First-principles data

formula; space group; theory; remark; heat of formation [eV per atom]
Zr6CAs5; C2/m, #12; SevenNet-l3i5 (machine-learned potential); -; -1.07
TiHfNO; R3m, #160; LAK; doubtful: it includes the strain energy of another functional's geometry; -2.10
Cs4GaVP4; I222; LDA; -; -0.51
Mo5Ge3; I4/mcm, #140; LDA; -; -0.18
ordered MgHf0.5Ti0.5O3; P4/mmm, #123; MACE-MPA-0 (machine-learned potential); -; -2.70
Zn4CI4; I4/mmm, #139; GGA-PBE; doubtful: it includes the strain energy of another functional's geometry; 0.36
TaMoIrAg; Pmm2; PET-OMat-S (machine-learned potential); -; 0.05
AlAuSe2; R3m, #160; GGA-PBEsol; -; -0.33
Ir2MoTa; P4/mmm, #123; MACE-MPA-0 (machine-learned potential); -; -0.42
CoNi2Si6; Immm; LDA; doubtful: it includes the strain energy of another functional's geometry; -0.54
Bi2Hg3; Pn-3m, #224; r²SCAN; doubtful: it includes the strain energy of another functional's geometry; 0.27
BeAu; Pm-3m, #221; PBEsol+SOC; -; -0.19